* Sr2In5Ga3 in P-4m2, no. 115: r2SCAN DOS at E_F 0.21 per eV per atom
* LaIn2Ge2 in P-3m1, no. 164: r2SCAN CIELAB lightness 78, redness (a*) -3, CIELAB b* 2, CIELAB chroma 3
* TeSO4 in Ima2, no. 46: r2SCAN O 2p PDOS per atom integrated over occupied states 4.8, barycentre of the filled part of the O 2p band referenced to the valence band edge E_v -3.67 eV
* PbFe2I8 in C2/m, no. 12: r2SCAN+U+rVV10 shifted to the HSE06 gap calculated absorption edge offset above E_g 0.08 eV, absorption threshold for vertical transitions at α = 10 μm⁻¹ 2.35 eV, α_direct at λ = 589 nm 1.0 per μm, theoretical maximum power conversion efficiency of a 0.5 μm thick solar cell from direct absorption 19.5 %
* CaAgGa in C2/m, no. 12: r2SCAN elastic stiffness C44 21.5 GPa, elastic stiffness C55 26.6 GPa, elastic stiffness C66 31.3 GPa, elastic stiffness C15 -0.3 GPa, elastic stiffness C25 10.9 GPa, elastic stiffness C35 2.7 GPa
* Y3ScZn2 in P4/mmm, no. 123: r2SCAN DOS at E_F 0.83 per eV per atom
* CuAuAl in C2/m, no. 12: r2SCAN mean atomic volume 15.6 Å^3/atom
* Ca2LaRuC4 in C2/m, no. 12: r2SCAN absorptive part of the interband relative permittivity at 3 eV 8.8, absorptive part of the interband relative permittivity at 5 eV 5.2
* Y4MgV3O12 in P-1, no. 2: r2SCAN+U m_e* along c 6.3 m0, conduction-band effective mass along the [110] axis 28 m0
* TiSnCl6 in C2/m: r2SCAN+rVV10 calculated E_gap 1.04 eV
* TlInS in P21/m, no. 11: r2SCAN+rVV10 abs. cross section per particle volume (small sphere in water, 400–700 nm) 12 μm²/μm³, abs. cross section per particle volume (small sphere in water, 700–1350 nm) 3.3 μm²/μm³
* BaInF5 in P21/c, no. 14: r2SCAN shear modulus 21.6 GPa, Young's modulus (Y) 56.3 GPa, Poisson ratio 0.30, density 5.07 g/cm^3, bulk modulus under hydrostatic loading 46.9 GPa, universal anisotropy 1.1